At the DD-PBE0 on HSE06 geometries level, Si on C's site next to interstitial O in 4H-SiC (P63mc) (4H polytype, charge -1, spin 1/2, on the hexagonal site of C, about Cs symmetry, nucleus: C with 4 Si at 1.86 to 1.91 Å, 4.25 Å from the atom with the most spin) (remark: this charge is never the stable one) shows an isotropic ¹³C hyperfine coupling a of 18.1 MHz, an axial ¹³C hyperfine coupling b (A∥ = a + 2b) of 1.69 MHz and a net spin on the atom (in its Voronoi cell) of 0.018 electrons.
At the r2SCAN+rVV10 level, an O atom (bonded to 2 O) of intact adsorbed O3 on anatase TiO2(001) hydroxylated to 4.7 terminal OH groups/nm² (at a coverage of 0.78/nm²) (remark: the real surface's full reconstruction is left out) shows a shortest bond length O-O of 1.26 Å, a longest bond length O-O of 1.27 Å and a height above the adsorbate-free surface's top heavy atom of 1.4 Å.
At the RPBE on r2SCAN geometries level, Na_i diffusion in TaC (Fm-3m) (remark: not checked against measurements) shows a migration barrier (in all three dimensions) of 0.84 eV and a solution energy at the highest saddle (against bulk Na) of 12.06 eV.
At the PBEsol level, Be-doped polar orthorhombic HfO2 (Pca2₁) with Be on 3.12% of cation sites and charge-compensating vacancies on 1.56% of O sites (uniform switching through the tetragonal structure, (001) film, ε_biax = -2%, one quasirandom Hf31BeO63 cell) (remark: the same calculation in r2SCAN+rVV10 missed its lab check; the tetragonal structure is distorted; real films switch at far lower fields) shows an intrinsic coercive field from the path's steepest slope (forward) of 14.6 MV/cm and an intrinsic coercive field from the path's steepest slope (backward) of 12.9 MV/cm.
At the harmonic transition-state theory on r2SCAN+rVV10//rev-vdW-DF2 level, the reaction Ir(EtCp)(cod)* → Ir(cyclo[CCH2CH2CHCHCH2CH2CH])(EtCp)* + H* on Ir(211) precovered with 7.7 NH per nm² (1.82 nm² cell, cod: 1,5-cyclooctadiene) (remark: the same calculation in rev-vdW-DF2 missed its lab check on clean surfaces' barriers; an adsorbed state may be short-lived; may be too fast, as any rise to the separated fragments isn't counted) shows a log10 of the forward rate constant in s⁻¹ (200 °C) of 5.3, a log10 of the forward rate constant in s⁻¹ (300 °C) of 6.6 and a log10 of the forward rate constant in s⁻¹ (400 °C) of 7.6.
According to rev-vdW-DF2, the band of the skeletal bend at C bonded to three C and Hf (mixed with the C-C stretch of CH3 bonded to C; the higher in wavenumber of 2 such; 2 modes per cell) at the reacting site after the step O-H* + Hf(MeCp)2Me(OMe) → O-Hf(MeCp)Me(OMe)* + MeCpH on OH-terminated α-cristobalite SiO2(101) with 4.9 single Si-OH groups per nm² (lateral cell size 1.6 nm²) (remark: not checked against measurements; the product may have lower forms) has an infrared intensity (per cell, field normal to the surface) of 0.8 km/mol.
According to r2SCAN ΔSCF on r2SCAN+rVV10 geometries, a C atom (in C8H25N4Sn; bonded to 3 H and N; 1.8 Å above the adsorbate-free surface's top heavy atom; one of 2 alike) of reacted Sn(NMe2)4 (turned into C8H25N4Sn (with H from the slab, on Hf and N)) on amino-functionalized (001) facet of monoclinic-phase HfO2, carrying 3.8 NH2 bridges and 3.8 OH bridges per nm² (at a coverage of 0.95/nm²) (remark: its lab check passed, but had no case like this; the surface is metastable, as it has a lower form; other products may be lower) has a core-level C 1s binding energy (from the vacuum level of the adsorbate-free surface, calibrated to one measured line) of 290.43 eV.
At the ωB97M-V/C-PCM//B3LYP-D4 level, Si(SiH3)3-Br + OH⁻ (Si-Br cleavage in water, cluster model of halogen-etched Si) (direct mechanism with no adduct intermediate, 2 additional explicit waters, etchant concentration 1 mol/L) (remark: this method missed its lab check) shows a Gibbs energy of the reactant complex relative to the separated reactants (25 °C) of 33.7 kJ/mol and a Gibbs energy of the product complex relative to the separated reactants (25 °C) of -119.6 kJ/mol.
According to HSE06, an interstitial Cl atom in rhombohedral Bi2Se3 (R-3m) (remark: a lower state may be missing; this method missed its lab check) has a highest stable charge of 1 e.
At the rev-vdW-DF2 level, Mo(CO)6 adsorbed on the (110) facet of Mo5Si3 with Si as the terminating layer (remark: this method missed its lab check) shows an adsorption energy (negative if bound) of -0.36 eV and a formation energy (against Mo(s), CH4(g), H2O(g) and H2(g)) of 11.07 eV.
According to LAK on r2SCAN geometries, an O atom (bonded to 2 In and 1 Ga; 2.91 Å from the defect) at an O vacancy holding one H (charge -1; as H on metal; the missing O was bonded to 3 In; nearest metals In at 1.8 Å, In at 2.2 Å, In at 2.2 Å, In at 2.9 Å and In at 3.6 Å) in amorphous In-Ga-Zn oxide (In:Ga:Zn = 10:1:1) (remark: such values missed their lab check; a learned potential made the glass; it may ionize in a larger cell; metals trap two of the electrons, and in HSE06 such forms are almost never as stable as charge +1) has a quadrupole coupling C_Q of ¹⁷O of 3.85 MHz.
At the LAK ΔSCF on r2SCAN geometries level, an In atom (neighbours O at 2.02, 2.27, 2.27 and 2.30 Å; H at 1.77 Å; nearest metal In at 3.01 Å; 1.77 Å from the defect) at an O vacancy holding one H (charge -1; as H on metal; the missing O was bonded to 3 In and 1 Zn; nearest metals In at 1.8 Å, In at 2.3 Å, Zn at 2.7 Å, In at 3.7 Å and In at 3.8 Å) in amorphous InZnO_x (In/Zn = 2/1) (remark: not checked against measurements; a learned potential made the glass; it may ionize in a larger cell; metals trap two of the electrons, and in HSE06 such forms are almost never as stable as charge +1; without the cell's charged background, about 0.2 eV higher per unit of positive charge) shows a core-level In 3d binding-energy shift (relative to its element's mean in the defect-free film) of 0.31 eV.
At the RPBE on r2SCAN geometries level, Mn on the N site in Nb2N (P-31m) (lowest-energy inequivalent site, rich limits bounded by the elemental phases or spontaneous vacancy formation, competing compounds not considered) (remark: not checked against measurements) shows a solution energy (Nb-rich, Mn from bulk Mn) of 3.23 eV and a solution energy (N-rich, Mn from bulk Mn) of 5.67 eV.
At the optB86b-vdW on r2SCAN geometries level, Mo diffusion via vacancies in Ni2Si (Pnma) (Ni-site species + V_Ni pair, cell setting with b < a < c) (remark: the same calculation in r2SCAN missed its lab check) shows an activation energy of diffusion at a fixed vacancy concentration of 1.64 eV.
According to r2SCAN, an O atom (bonded to 2 In and 2 Zn; 3.15 Å from the defect) at two interstitial H from a split H2 (charge 0; as one H on metal and a hydroxyl; the metals nearest to either H are Zn at 1.7 Å, Zn at 1.8 Å, Ga at 2.3 Å, Zn at 2.5 Å and In at 2.7 Å) in amorphous In-Ga-Zn oxide (In:Ga:Zn = 1:3:6) (remark: not checked against measurements; a learned potential made the glass; with the core hole its sign may differ) has an initial-state O 1s binding-energy shift (relative to its element's mean in the defect-free film) of -0.21 eV and an initial-state O 1s binding-energy shift (relative to the same atom without the defect) of 0.15 eV.
According to r2SCAN+rVV10, (0001)-oriented wurtzite Al0.67Sc0.33N between shorted (110)-oriented molybdenum electrodes (8 cation planes thick, ordered alloy with zigzag chains of the rarer cation, bcc Mo strained to fit the film, single domain, with 1/3 F added for each outermost cation at its top interface, polarized toward the top interface, at the interface that the polarization points away from) (remark: not checked against measurements) has an areal density of contacts from the film's N to the electrode's Mo of 19.3 per nm², a shortest length of contacts from the film's N to the electrode's Mo of 2.06 Å, a mean length of contacts from the film's N to the electrode's Mo of 2.33 Å, an areal density of contacts from the film's Al to the electrode's Mo of 13.3 per nm², a shortest length of contacts from the film's Al to the electrode's Mo of 2.66 Å and a mean length of contacts from the film's Al to the electrode's Mo of 2.92 Å.
At the r2SCAN level, Ga on the In site next to Ti on the In site in bixbyite In2O3 (Ia-3) (charge state +1, at the In site coordinated by 6 O at 2.13–2.23 Å) (remark: such values missed their lab check, which had only other elements) shows an initial-state In 3d binding-energy shift from the perfect crystal (mean over 2 atoms 3.2 Å from the defect's centre) of 0.40 eV, an initial-state In 3d binding-energy shift from the perfect crystal (one atom 3.8 Å from the defect's centre) of 0.34 eV, an initial-state In 3d binding-energy shift from the perfect crystal (one atom 4.6 Å from the defect's centre) of 0.34 eV and an initial-state In 3d binding-energy shift from the perfect crystal (one atom 4.8 Å from the defect's centre) of 0.33 eV.
According to rev-vdW-DF2, the transition-state structure for C diffusing into ZrSi2(021) (Si termination) (axes c < a < b, 1.6 C atoms/nm², between its most stable site on the surface and that up to 2.58 Å deep) has a largest displacement of a host atom of 0.75 Å and a strain energy of the host lattice of 0.91 eV.
According to RPBE on rescaled r2SCAN geometries, a freestanding 1.7-nm-thick (010)-oriented thin film of HfSi2 (Cmcm) (11-atomic-layer slab, both surfaces Si-terminated, unrelaxed spacing of 2.10 Å to the subsurface Hf layer, T = 300 K, transport along [100]) (remark: not checked against measurements) has a ballistic conductance per width of 12.4 G₀/nm, a ballistic conductance per cross-sectional area of 0.559 ×10¹⁵ S/m², a ratio to the bulk's ballistic conductance per area of 1.47 and a ratio to the bulk's conductivity (at the same constant relaxation time) of 1.33.
At the r2SCAN level, manganese substituted for nickel at the Σ11 (113)[1-10] symmetrical tilt grain boundary in fluorite-structured NiSi2 (solute on the roomiest Ni site, 0.72 nm² of boundary per solute atom) (remark: not checked against measurements) shows a segregation energy from a substitutional site in bulk NiSi2 (negative if bound) of 0.63 eV.
According to DD-PBE0 on HSE06 geometries, Nb on the Zr site next to Si on the Zr site in monoclinic ZrO2 (charge -1, spin 1, about C1 symmetry, nucleus: O with 3 Zr at 2.14 to 2.22 Å and 1 Nb at 2.21 Å, 2.21 Å from the atom with the most spin) has an isotropic ¹⁷O hyperfine coupling a of 0.84 MHz, an axial ¹⁷O hyperfine coupling b (A∥ = a + 2b) of -2.40 MHz, a quadrupole coupling eQVzz/h of ¹⁷O of -1.11 MHz and a net spin on the atom (in its Voronoi cell) of 0.054 electrons.
According to HSE06 on r2SCAN+rVV10 geometries, monoclinic P21/c HfO2 co-doped with Si (6.25%) and Ti (6.25%) on the cation sublattice (zero pressure, one Hf28Si2Ti2O64 SQS) (remark: not checked against measurements; the polar phase is strongly distorted; a more distorted form of the stress-free monoclinic phase is lower) has an energy relative to the polar Pca21 phase of -43.6 meV per formula unit.
According to r2SCAN ΔSCF on r2SCAN+rVV10 geometries, a surface Ga atom (bonded to 3 O, and to O of the adsorbate; 1.5 Å below the adsorbate-free surface's top heavy atom) beside the adsorbed product of the step O-SnBr3* + H2O → O-SnBr2(OH)* + HBr (earlier: SnBr4 binds at O-H and loses Br as HBr) on a-InGaZnO4 functionalized with OH at 6.9 groups/nm² (at a coverage of 0.86/nm²) (remark: its lab check passed, but had no case like this; one small patch, and a learned potential made the glass; the surface is metastable, as it has a lower form; the product may have lower forms) has a core-level Ga 2p3/2 binding-energy shift (relative to the substrate's own line) of 0.80 eV, an initial-state part of the Ga 2p3/2 shift (relative to the substrate's own line) of 0.42 eV and a final-state (screening) part of the Ga 2p3/2 shift (relative to the substrate's own line) of 0.38 eV.
At the r2SCAN+rVV10 level, a surface O atom (bonded to Ga, and to Mo of the adsorbate; 1.1 Å above the adsorbate-free surface's top heavy atom) beside reacted MoO2Cl2 (split into ClMoO2 (on Ga and O) and Cl (on Ga)) on bare (010) β-Ga2O3 (at a coverage of 0.73/nm²) (remark: the surface is metastable, as it has a lower form; other products may be lower) shows a bond length O-Ga of 1.88 Å and a bond length O-Mo (to the adsorbate) of 1.80 Å.